Computed values

Task: estimate the r²SCAN result for Ge substituting for V (site 1 of 2) in monoclinic InVO4 (C2/m) (1 in 4).
Answer: net spin magnetic moment per cell 1 μ_B and highest spin magnetic moment among all atomic sites 0.367 μ_B

Task: estimate the HSE06 result for the (001) surface of CsZnBr3 (C2/m) (5.8 Å film).
Answer: computed smallest direct gap 5.490 eV

Q: What does HSE12s give for a (10-10)-oriented surface of Mn3Ga (No. 194) (thickness t = 8.8 Å) (remark: not the ground state)?
A: The D(E) averaged from about 0.2 eV below to about 0.2 eV above EF is 0.436 states/eV per atom, the spin polarisation near the Fermi level is -19.40 % and the highest spin magnetic moment among all atomic sites is 4.121 μ_B.

Task: estimate the HSE12 result for a (010)-oriented surface of ordered InAs0.4Sb0.6 (No. 8) (thickness t = 6.7 Å).
Answer: CBM depth below vacuum 4.21 eV

Q: What does HSE06 give for a (11-20)-oriented surface of FeIr2 (No. 164) (thickness t = 6.7 Å)?
A: The work function φ is 4.34 eV.

Q: What does PBEsol give for a (010)-oriented surface of Mo2Si3C5 (No. 44) (thickness t = 22.9 Å)?
A: The D(E) averaged from about 0.2 eV below to about 0.2 eV above EF is 0.508 states/eV per atom.

Q: What does r²SCAN give for VMo3Ru12 (Imm2)?
A: The atomic volume is 13.8 Å³/atom.

Task: estimate the rVV10 result for W2NCl8 (No. 2).
Answer: D(E) averaged from about 0.4 eV below to about 0.4 eV above EF 0.624 states/eV per atom

Task: estimate the PET-OMAD-S (machine-learned potential) result for a neutral Nb-on-Ta antisite (NbTa) in Ta6Nb (No. 148) (Ta-rich case, periodic cell with 35 atoms).
Answer: formation energy E_f 0.00 eV

Task: estimate the PBEsol result for Rh6Zn5B (Immm).
Answer: softest optical mode frequency at q = 0 (negative if unstable) 59.47 1/cm

Q: What does HSE06 give for LaPdGaN (P4/nmm)?
A: The D(E) averaged from about 0.4 eV below to about 0.4 eV above EF is 0.278 states/eV per atom.

When undoped YCuO2 (phase not stated) is measured, the optical gap is 3.5 eV.
Task: estimate the HSE06 result for Hf substituting for Cu in delafossite YCuO2 (R-3m) (1 in 7).
Answer: computed width of the largest electronic gap close to EF 1.166 eV, computed E_gap (HOMO-LUMO) 1.166 eV, net spin magnetic moment per cell 1 μ_B and highest spin magnetic moment among all atomic sites 0.210 μ_B

Task: estimate the PBEsol result for a (0001)-oriented surface of Mn3Fe2Co2 (No. 166) (thickness t = 13.9 Å).
Answer: work function φ 4.98 eV

Q: What does BEEF-vdW give for a Zr-for-Mg substitution (ZrMg) in β-Mg2Si (with 6.25% zirconium) (remark: doubtful: the moment doesn't fit the electron count, so bands are partly filled on this k-mesh)?
A: The net spin magnetic moment per cell is 1.481 μ_B and the highest spin magnetic moment among all atomic sites is 0.414 μ_B.

Q: What does rVV10 give for a 2D sheet of MnS6F2 (No. 12) (2-layer slab) (remark: not the ground state)?
A: The cleaving energy is 0.46 J/m2.

Q: What does PBEsol give for a neutral Nb vacancy (site 1 of 3) in Nb3Mo5CN7 (Pm) (32-atom cell, from the pure elements)?
A: The formation energy E_f is 2.37 eV.